1. Ni4SiB (P21/m): r2SCAN magnetization M 0.0 μB per atom